According to r2SCAN+D3(BJ)-ATM, a Pd2Pt8Rh(001) slab (C2/m) (17.8 Å film) has a work function of 5.04 eV.